Calculated properties

Crystal	Symmetry	Case	Functional	Result
Tl₄SiS₄	Cc, monoclinic	-	r²SCAN	net moment 0.00 μB per atom
CeNiGa₆	P4/mmm, tetragonal	(100)-oriented surface	r²SCAN	surface energy 1.06 J/m²
Rb₆Au₂Se	Immm, orthorhombic	-	r2SCAN+rVV10	shear modulus 5 GPa; Young's modulus 13 GPa
half-Heusler MgPtSb	-	-	r²SCAN	shear modulus 40 GPa; Young's modulus 106 GPa
Ni₂Rh₇	P3̄1m, trigonal	(0001)-oriented surface	r²SCAN	work function 5.07 eV
MnPt₃Cu₄	Immm, orthorhombic	-	r²SCAN	shear modulus 68 GPa; Young's modulus 181 GPa
Sc₂SnSb	Cmcm, orthorhombic	-	r²SCAN	ratio of the density of states at the Fermi level to its mean on the emptier side 0.87; mean density of states on the emptier side 0.43 per eV per atom
Fe3Ni13	P-6m2	-	r²SCAN	volume 10.8 Å³ per atom
ScZr₂N₃	C2/m, monoclinic	-	r²SCAN	energy of formation -2.05 eV per atom
Zr₂TiN₃	Immm, orthorhombic	-	r²SCAN	bulk modulus 265 GPa
BaSr₂O₃	P3̄m1, trigonal	(101̄1)-oriented surface	r²SCAN	surface energy 0.70 J/m²
Zr₄MnCu	I422, tetragonal	(321)-oriented surface	r²SCAN	surface energy 1.77 J/m²